DFT results

wurtzite gallium nitride, point defect W_i, charge +3, spin 1/2, about Cs symmetry, nucleus: Ga with 4 N at 1.86 to 2.12 Å and 1 Ga at 2.48 Å, 3.29 Å from the atom with the most spin, mean of 2 alike; HSE06; C_Q(⁶⁹Ga) -40.7 MHz; quadrupole asymmetry parameter 0.87; ∫(ρ↑ − ρ↓) dV over the atom's Voronoi cell 0.007 electrons; local s-channel spin population (PAW-sphere projection) 0.004 electrons; l = 1 component of the spin population in the atom's PAW sphere 0.005 electrons; d-orbital spin population in the atom's PAW sphere -0.001 electrons
monoclinic gallium oxide, F_O–V_Ga, charge -1, spin 1/2, on the Ga site with 4 O at a mean 1.84 Å and the O site with 3 Ga at a mean 1.91 Å, about Cs symmetry, nucleus: Ga with 6 O at 1.96 to 2.04 Å, part of the defect, 3.71 Å from the atom with the most spin; HSE06; C_Q(⁶⁹Ga) 20.9 MHz; quadrupole asymmetry parameter 0.47; ∫(ρ↑ − ρ↓) dV over the atom's Voronoi cell 0.000 electrons
IGZO in P2/m, point defect V_In, Ga and Zn ordered in rows, charge -1, spin 1, on the In site with 6 O at a mean 2.19 Å, about C2h symmetry, nucleus: Ga with 5 O at 1.87 to 2.17 Å, 4.8 Å from the atom with the most spin, mean of 4 alike; HSE06 (remark: this charge is never the stable one); C_Q(⁶⁹Ga) 8.51 MHz; quadrupole asymmetry parameter 0.67; ∫(ρ↑ − ρ↓) dV over the atom's Voronoi cell 0.000 electrons